Calculated properties

HSE06 on r2SCAN geometries predicts that an O atom (bonded to 4 In and 1 Ga; 2.94 Å from the defect) at interstitial H (charge -1; as H on metal; nearest metals Ga at 1.6 Å, In at 2.1 Å, In at 2.6 Å, In at 3.2 Å and In at 3.5 Å) in amorphous In-Ga oxide (In:Ga = 2:1) (remark: such values missed their lab check; a learned potential made the glass; usually not the lowest form at this charge; the sign means little, as η is near 1) has a ¹⁷O NMR quadrupolar coupling parameter C_Q of 2.69 MHz.